DFT results

At the DFT (LDA) level, PdNi$_{11}$Ta$_2$Ca$_2$ (I4/mmm) shows a density of electronic states g(E) within roughly 0.4 eV on either side of the Fermi level of 0.909 states/eV per atom.

At the SOGGA level, PbSi$_6$C$_3$Ge$_4$ (R3m) shows a density of electronic states g(E) within roughly 0.4 eV on either side of the Fermi level of 0.118 states/eV per atom.

According to DFT-r2SCAN, Y4Ge3 (I-43d) (at 1.5 GPa) (remark: doubtful: the average over energy may be far from the value at the Fermi level itself, and can even change the other way) has a density of electronic states g(E) within roughly 0.4 eV on either side of the Fermi level of 0.385 states/eV per atom.

According to WC, In$_3$NiSc$_4$ (P4/mmm) (treated as non-magnetic) has a density of electronic states g(E) within roughly 0.4 eV on either side of the Fermi level of 0.778 states/eV per atom.

According to SG4, Nb8Sn3AuC4 (Imm2) (at 6 GPa) has a density of electronic states g(E) within roughly 0.4 eV on either side of the Fermi level of 0.494 states/eV per atom.

At the TASK level, alpha-Ti$_3$C$_2$Si (+2.25% shear, axes [11$\bar{2}$0] and [0001]) shows a density of electronic states g(E) within roughly 0.4 eV on either side of the Fermi level of 0.289 states/eV per atom.

According to DFT-PBEsol, ordered Sn$_{0.5}$Ge$_{0.5}$C$_2$ (P$\bar{3}$m1) has a density of electronic states g(E) within roughly 0.4 eV on either side of the Fermi level of 0.149 states/eV per atom.

At the MS-B86bl level, ordered Zr$_{0.75}$Ti$_{0.25}$Te$_2$ (R$\bar{3}$m) (at p = 1 GPa) (remark: doubtful) shows a density of electronic states g(E) within roughly 0.4 eV on either side of the Fermi level of 0.329 states/eV per atom.

According to DFT (LDA), cubic ReO$_3$ has a density of electronic states g(E) within roughly 0.4 eV on either side of the Fermi level of 0.222 states/eV per atom.

At the DFT-PBEsol level, Nb2V6SiGe3 (C2) (on the lattice of Hf2V6SiGe3) shows a density of electronic states g(E) within roughly 0.4 eV on either side of the Fermi level of 1.020 states/eV per atom.

According to DFT-PBEsol, Ga$_2$Al$_6$P$_6$BiSb (Cm) (at p = 1 GPa) (remark: doubtful: the average over energy may be far from the value at the Fermi level itself, and can even change the other way) has a density of electronic states g(E) within roughly 0.4 eV on either side of the Fermi level of 0.123 states/eV per atom.

According to DFT-r2SCAN, HgIn$_4$S$_3$ (P2/c) has a density of electronic states g(E) within roughly 0.4 eV on either side of the Fermi level of 0.260 states/eV per atom.

At the DFT-PBEsol level, GaFeMnV (F$\bar{4}$3m) shows a density of electronic states g(E) within roughly 0.4 eV on either side of the Fermi level of 0.749 states/eV per atom, a spin polarisation in the vicinity of the Fermi level of -57.46 % and a largest local magnetic moment (spin contribution) of 0.806 Bohr magnetons.

According to DFT-PBEsol, GaIn$_2$PtZr$_4$ (P4mm) has a density of electronic states g(E) within roughly 0.4 eV on either side of the Fermi level of 0.718 states/eV per atom and an energy relative to the I4/mmm ordering of -15.11 meV per atom.

According to DFT-HSE06, PtCr$_2$WC (P4/mmm) (+1% biaxial strain parallel to (001)) has a density of electronic states g(E) within roughly 0.4 eV on either side of the Fermi level of 0.392 states/eV per atom, a spin polarisation in the vicinity of the Fermi level of 9.36 %, a largest local magnetic moment (spin contribution) of 2.485 Bohr magnetons, an E(ε) − E(0) of 3.760 meV per atom and a mean in-plane stress (negative in compression) of 4.447 GPa.

At the HSEsol level, AlGa$_2$N$_2$Sb (P6$_3$mc) (remark: doubtful) shows a density of electronic states g(E) within roughly 0.4 eV on either side of the Fermi level of 0.140 states/eV per atom.

At the r2SCAN+D3(BJ) level, ZrCuF$_6$ (P$\bar{3}$) shows a density of electronic states g(E) within roughly 0.4 eV on either side of the Fermi level of 0.271 states/eV per atom, a spin polarisation in the vicinity of the Fermi level of -100 % and a largest local magnetic moment (spin contribution) of 0.764 Bohr magnetons.

According to r2SCAN+D3(BJ), 1T-VTe2 (P-3m1) (no spin) has a density of electronic states g(E) within roughly 0.4 eV on either side of the Fermi level of 0.733 states/eV per atom and a total energy referenced to the ferromagnetically initialised calculation of 229.6 meV per V atom.

At the DFT-PBEsol level, CoGa2O6 (Pnnm) shows a density of electronic states g(E) within roughly 0.4 eV on either side of the Fermi level of 0.508 states/eV per atom, a spin polarisation in the vicinity of the Fermi level of -68.89 % and a largest local magnetic moment (spin contribution) of 1.159 Bohr magnetons.

According to MS-B86bl, ordered ScTe$_{0.75}$Se$_{0.25}$ (Pm$\bar{3}$m) (Imma ordered phase, 50% dissimilar pairs) has a density of electronic states g(E) within roughly 0.4 eV on either side of the Fermi level of 0.788 states/eV per atom.

At the BEEF-vdW level, RuZrSi (Pnma) (+2.4% [001] uniaxial strain) shows a density of electronic states g(E) within roughly 0.4 eV on either side of the Fermi level of 0.566 states/eV per atom.

At the DFT-r2SCAN level, TaMo2Si3C6 (P3m1) shows a density of electronic states g(E) within roughly 0.4 eV on either side of the Fermi level of 0.399 states/eV per atom.

According to DFT-PBEsol, PbFeHf (Pnma) (remark: doubtful: the average over energy may be far from the value at the Fermi level itself, and can even change the other way) has a density of electronic states g(E) within roughly 0.4 eV on either side of the Fermi level of 0.803 states/eV per atom.

At the DFT-PBEsol level, Lu$_5$LaN$_6$ (C2/m) shows a density of electronic states g(E) within roughly 0.4 eV on either side of the Fermi level of 0.080 states/eV per atom.